Calculated properties

We ran r²SCAN+D3(BJ) on ordered BeBr1.5Cl0.5 (Cm, #8) and found that its heat of formation is -1.40 eV atom⁻¹.